Ca$_3$Sc$_2$(SeO$_3$)$_6$ (R$\bar{3}$c) was studied in r²SCAN, where its nearest neighbours (Se–O) equals 1.67 Å, its nearest neighbours (Sc–O) equals 2.10 Å and its nearest neighbours (Ca–O) equals 2.43 Å. Within r²SCAN+rVV10, C$_{15}$H$_{12}$N$_4$S (P$\bar{1}$) is found to have a mean Bader charge (C) of 0.27 e, a mean Bader charge (H) of 0.10 e, a mean Bader charge (N) of -1.30 e and a mean Bader charge (S) of 0.04 e. AuScS$_2$ (gold scandium sulfide) (R3m) was studied in r²SCAN, where its mean electron mass equals 0.47 electron masses. the Zr-Pt-Al compound Zr$_2$PtAl (Amm2) was studied in r²SCAN, where its nearest neighbours (Pt–Al) equals 2.64 Å, its nearest neighbours (Zr–Al) equals 2.85 Å and its nearest neighbours (Zr–Pt) equals 2.85 Å.